Relaxed structures from a DFT study of one impact of a neutral 25 eV Ar atom on GaN(0001), with three Cl for every four top Ga atoms; incident along the normal, aimed at a point 0.1 Å from the middle of the widest gap between the top atoms, on a line that passes 0.89 Å from Ga 0.1 Å below the top and 0.96 Å from N 0.7 Å below the top

They can include metastable forms, forms that only their symmetry keeps from distorting, and reference structures, such as a clean host or a free molecule. Many lattices were held, and may come from another functional. Learned potentials proposed many of the starting structures, and made any amorphous part.

A slab after an impact (9 Cl, 72 Ga, 9 H and 72 N atoms), relaxed in r2SCAN with the first 33 atoms held:
162
Lattice="-5.5028 9.5311 0 -11.0056 0 0 0 0 30.7" pbc="T T F"
H -9.177 0.01 2
H -11.912 1.589 2
H -9.177 3.168 2
H -3.674 3.187 2
H -6.409 4.766 2
H -3.674 6.345 2
H -9.177 6.364 2
H -11.912 7.943 2
H -9.177 9.522 2
N -3.667 0.003 3.02
N -6.42 1.589 2.954
N -0.921 1.589 3.02
N -9.17 3.18 3.02
N -3.667 3.174 3.02
N -11.923 4.766 2.954
N -6.423 4.766 3.02
N -14.672 6.357 3.02
N -9.17 6.351 3.02
N -11.926 7.943 3.02
N -6.42 7.943 2.954
N -14.672 9.528 3.02
Ga -7.298 0.068 3.603
Ga -10.088 1.589 3.639
Ga -4.665 1.589 3.603
Ga -7.298 3.109 3.603
Ga -12.8 3.245 3.603
Ga -10.167 4.766 3.603
Ga -4.586 4.766 3.639
Ga -12.8 6.286 3.603
Ga -7.298 6.422 3.603
Ga -10.088 7.943 3.639
Ga -4.665 7.943 3.603
Ga -7.298 9.463 3.603
N -1.839 0.006 5.566
N -10.089 1.587 5.565
N -4.578 1.588 5.566
N -7.343 3.184 5.565
N -1.839 3.169 5.565
N -10.081 4.764 5.566
N -4.587 4.764 5.564
N -7.342 6.346 5.565
N -12.846 6.36 5.566
N -15.584 7.941 5.565
N -10.089 7.941 5.566
N -12.845 9.523 5.565
Ga -3.665 0.007 6.224
Ga -6.421 1.588 6.196
Ga -0.926 1.588 6.226
Ga -9.168 3.183 6.227
Ga -3.665 3.169 6.224
Ga -11.924 4.765 6.198
Ga -6.429 4.764 6.225
Ga -9.167 6.344 6.225
Ga -14.672 6.36 6.225
Ga -11.933 7.941 6.224
Ga -6.421 7.942 6.198
Ga -14.672 9.522 6.225
N -9.174 0.001 8.177
N -3.67 -0.001 8.177
N -11.921 1.589 8.177
N -6.42 1.589 8.164
N -9.172 3.175 8.178
N -3.668 3.18 8.177
N -11.923 4.766 8.165
N -6.419 4.764 8.176
N -9.17 6.353 8.178
N -3.672 6.352 8.177
N -11.924 7.941 8.177
N -6.421 7.941 8.164
Ga -7.337 0.003 8.819
Ga -10.089 1.589 8.829
Ga -4.589 1.591 8.821
Ga -12.838 3.18 8.824
Ga -7.336 3.175 8.825
Ga -10.092 4.764 8.823
Ga -4.588 4.765 8.83
Ga -12.843 6.349 8.823
Ga -7.333 6.355 8.826
Ga -10.09 7.94 8.821
Ga -4.589 7.942 8.825
Ga -7.334 9.528 8.821
N -7.338 0 10.771
N -1.832 0 10.773
N -10.088 1.591 10.786
N -4.587 1.598 10.774
N -12.838 3.177 10.777
N -7.339 3.178 10.78
N -10.089 4.763 10.776
N -4.59 4.767 10.787
N -12.849 6.346 10.778
N -7.327 6.351 10.782
N -10.089 7.94 10.768
N -4.587 7.945 10.78
Ga -3.67 0.004 11.4
Ga -6.424 1.589 11.419
Ga -0.92 1.589 11.429
Ga -9.169 3.179 11.438
Ga -3.663 3.185 11.43
Ga -11.921 4.763 11.43
Ga -6.42 4.759 11.449
Ga -9.165 6.352 11.408
Ga -3.678 6.357 11.44
Ga -11.927 7.937 11.404
Ga -6.419 7.944 11.432
Ga -14.674 9.53 11.428
N -3.69 0.016 13.344
N -9.166 -0.001 13.381
N -6.43 1.582 13.373
N -0.927 1.584 13.383
N -9.173 3.185 13.392
N -3.649 3.198 13.383
N -6.42 4.744 13.405
N -11.913 4.761 13.381
N -9.146 6.356 13.358
N -3.694 6.364 13.392
N -11.933 7.917 13.351
N -6.421 7.951 13.384
Ga -10.092 1.588 14.016
Ga -4.591 1.616 13.999
Ga -10.077 4.789 14.029
Ga -12.86 6.332 14.02
Ga -7.317 6.353 14.04
Ga -10.091 7.941 13.961
Ga -12.828 9.507 14.017
Ga -7.37 9.528 14.011
Ga -12.825 3.18 14.058
Ga -7.343 3.158 14.06
Ga -4.586 4.767 14.06
Ga -4.595 7.959 14.059
N -4.595 1.669 15.935
N -10.097 7.939 15.907
N -1.944 0.008 15.962
N -10.093 1.585 15.95
N -7.37 3.101 16.047
N -12.769 3.184 16.037
N -10.026 4.85 15.985
N -4.591 4.764 16.019
N -12.9 6.283 15.957
N -7.249 6.349 15.984
N -15.625 8.011 16.033
N -12.796 9.438 15.971
Ga -9.132 0.041 16.636
Ga -3.781 0.026 16.571
Ga -0.906 1.537 16.616
Ga -9.226 3.181 16.628
Ga -9.097 6.438 16.591
Ga -11.904 7.827 16.578
Ga -6.41 1.498 16.665
Ga -3.63 3.204 16.655
Ga -6.421 4.718 16.673
Ga -11.837 4.786 16.715
Ga -3.715 6.377 16.659
Ga -6.471 8.021 16.709
Cl -0.607 0.25 18.537
Cl -5.108 0.366 18.478
Cl -10.524 3.467 18.536
Cl -11.581 6.604 18.521
Cl -8.307 7.344 18.53
Cl -8.346 0.879 18.588
Cl -3.227 3.183 18.798
Cl -6.674 4.335 18.805
Cl -4.004 6.697 18.795
